reaction Ir(C2H4)2Cp(g) + 25/2 O3(g) → Ir(s) + 2 C2H4(g) + 5 CO2(g) + 25/2 O2(g) + 5/2 H2O(g) by rev-vdW-DF2 (remark: this method missed its lab check, putting depositions too far uphill) => electronic contribution to the reaction energy -42.89 eV, free energy of reaction, ΔG_r, at 200 °C and a partial pressure of 1 bar for each gas -48.68 eV, free energy of reaction, ΔG_r, at 300 °C and a partial pressure of 1 bar for each gas -49.93 eV, free energy of reaction, ΔG_r, at 400 °C and a partial pressure of 1 bar for each gas -51.14 eV
the reaction MoO2Br2(g) + H2(g) → Mo(s) + O2(g) + 2 HBr(g) by optB88-vdW//rev-vdW-DF2 (remark: this method missed its lab check, putting depositions too far uphill) => electronic contribution to the reaction energy 5.74 eV, free energy of reaction, ΔG_r, at 200 °C and a partial pressure of 1 bar for each gas 5.06 eV, free energy of reaction, ΔG_r, at 300 °C and a partial pressure of 1 bar for each gas 4.92 eV, free energy of reaction, ΔG_r, at 400 °C and a partial pressure of 1 bar for each gas 4.79 eV
reaction Rh(acac)(CO)2(g) + 5 O2(g) → Rh(s) + 7 CO2(g) + 7/2 H2(g), acac: acetylacetonate by RPBE//rev-vdW-DF2 (remark: this method missed its lab check, putting depositions too far uphill) => electronic contribution to the reaction energy -19.88 eV, free energy of reaction, ΔG_r, at 200 °C and a partial pressure of 1 bar for each gas -22.76 eV, free energy of reaction, ΔG_r, at 300 °C and a partial pressure of 1 bar for each gas -23.25 eV, free energy of reaction, ΔG_r, at 400 °C and a partial pressure of 1 bar for each gas -23.75 eV
the reaction Ru(CH2CHCHCH2)(PhEt)(g) + 16 CH3CH2OH(g) → Ru(s) + 16 CH3CHO(g) + 12 CH4(g), PhEt: ethylbenzene by optB88-vdW//rev-vdW-DF2 (remark: this method missed its lab check, putting depositions too far uphill) => electronic contribution to the reaction energy 0.41 eV, free energy of reaction, ΔG_r, at 200 °C and a partial pressure of 1 bar for each gas -9.66 eV, free energy of reaction, ΔG_r, at 300 °C and a partial pressure of 1 bar for each gas -11.35 eV, free energy of reaction, ΔG_r, at 400 °C and a partial pressure of 1 bar for each gas -13.04 eV
the reaction TiBr4(g) + 7/4 N2H4(g) → TiN(s) + 3/4 N2(g) + 4 HBr(g) + NH3(g) by optB88-vdW//rev-vdW-DF2 (remark: this method missed its lab check, putting depositions too far uphill) => electronic contribution to the reaction energy -0.07 eV, free energy of reaction, ΔG_r, at 200 °C and a partial pressure of 1 bar for each gas -2.46 eV, free energy of reaction, ΔG_r, at 300 °C and a partial pressure of 1 bar for each gas -2.84 eV, free energy of reaction, ΔG_r, at 400 °C and a partial pressure of 1 bar for each gas -3.21 eV
reaction MoO2Br2(g) + 10 SiH3Cl(g) → MoSi2(s) + SiBr2(g) + 5 SiCl2(g) + 2 SiO(g) + 15 H2(g) by rev-vdW-DF2 (remark: this method missed its lab check, putting depositions too far uphill) => electronic contribution to the reaction energy 7.78 eV, free energy of reaction, ΔG_r, at 200 °C and a partial pressure of 1 bar for each gas 0.01 eV, free energy of reaction, ΔG_r, at 300 °C and a partial pressure of 1 bar for each gas -1.43 eV, free energy of reaction, ΔG_r, at 400 °C and a partial pressure of 1 bar for each gas -2.89 eV
reaction Ru(tmm)(CO)3(g) + 6 Al(CH3)3(g) → RuAl6(s) + CH3CCH(g) + 1/2 C2H2(g) + 3 CO(g) + 1/2 H2(g) + 18 CH3(g), tmm: trimethylenemethane by optB88-vdW//rev-vdW-DF2 (remark: this method missed its lab check, putting depositions too far uphill) => electronic contribution to the reaction energy 35.08 eV, free energy of reaction, ΔG_r, at 200 °C and a partial pressure of 1 bar for each gas 22.88 eV, free energy of reaction, ΔG_r, at 300 °C and a partial pressure of 1 bar for each gas 20.72 eV, free energy of reaction, ΔG_r, at 400 °C and a partial pressure of 1 bar for each gas 18.59 eV
the reaction RhF6(g) + 5 SiH2I2(g) → RhSi(s) + 3/2 SiF4(g) + 5/2 SiI4(g) + 5 H2(g) by rev-vdW-DF2 (remark: this method missed its lab check, putting depositions too far uphill) => electronic contribution to the reaction energy -16.80 eV, free energy of reaction, ΔG_r, at 200 °C and a partial pressure of 1 bar for each gas -17.97 eV, free energy of reaction, ΔG_r, at 300 °C and a partial pressure of 1 bar for each gas -18.18 eV, free energy of reaction, ΔG_r, at 400 °C and a partial pressure of 1 bar for each gas -18.41 eV